orthorhombic Y1 Zn6 Zr5 in Immm, (001) slab, 7.1 Å film / DFT-HSE06 (remark: doubtful: it includes the strain energy of another functional's geometry) / surface energy: 1.82 J/m2
monoclinic Pb1 S1 Se1 Sn1 in Cm, (010) slab, 10.6 Å film / DFT-HSE06 / surface energy: 0.34 J/m2
trigonal Al3 Ru6 Ta1 Ti2 in P-3m1, (10-10) slab, 3.7 Å film / vdW-DF2 (remark: doubtful: it includes the strain energy of another functional's geometry) / surface energy: 2.12 J/m2
tetragonal Ge1 Sb1 V1 in P4/nmm, (100) slab, 5.4 Å film / DFT-PBEsol / surface energy: 1.55 J/m2
cubic Au1 Ga1 Zr1 in F-43m, (110) slab, 13.2 Å film / PET-OMat-S (machine-learned potential) / surface energy: 1.68 J/m2
trigonal platinum monoboride in P-3m1, (11-20) slab, 6.1 Å film / HISS+SOC (remark: doubtful: it includes the strain energy of another functional's geometry) / surface energy: 2.01 J/m2
orthorhombic As1 Rh1 S1 in Pca2_1, (010) slab, 5.8 Å film / DFT-HSE06 / surface energy: 1.47 J/m2
rhombohedral B2 Ga3 P3 Sb2 in R3m, (11-20) slab, 3.8 Å film / vdW-DF2 (remark: doubtful: it includes the strain energy of another functional's geometry) / surface energy: 0.19 J/m2
tetragonal Ag1 In1 Zr2 in P4/mmm, (110) slab, 4.4 Å film / vdW-DF-C09 (remark: doubtful: it includes the strain energy of another functional's geometry) / surface energy: 1.77 J/m2
rhombohedral Al4 Pt1 Si1 in R-3m, (10-10) slab, 7.3 Å film / MACE-MPA-0 (machine-learned potential) / surface energy: 1.16 J/m2
monoclinic Ba2 P1 Sb1 Sn1 in P2_1/m, (010) slab, 4.6 Å film / PET-OMat-S (machine-learned potential) / surface energy: 0.36 J/m2
rhombohedral Bi2 Ca1 Sn2 in R-3m, (0001) slab, 8.9 Å film / DFT-PBEsol / surface energy: 0.35 J/m2